First-principles data

Task: estimate the DFT-r2SCAN result for the Cu-In pair (Cu on Ag's site and In on Ag's site) in metallic silver (Ag) (Fm$\bar{3}$m, No. 225) (2.87 Å pair in a 108-site cell, parent sites 2.90 Å apart, 4 host atoms common to both first shells).
Answer: closest In-Ag contact 2.89 Å and off-center displacement of In 0.06 Å